CrTlCl3 [P21/c] by r2SCAN+U+rVV10 -> ΔE_f -1.3 eV/atom
PrMnGeO5 [P-1] by r2SCAN+U -> ΔE_f -2.6 eV/atom
AuCa2O2Br [R-3m] by HSE06 hybrid DFT -> ΔE_f -2.1 eV/atom
As4Te2S3 [P21/m] by r2SCAN+D4 -> ΔE_f -0.1 eV/atom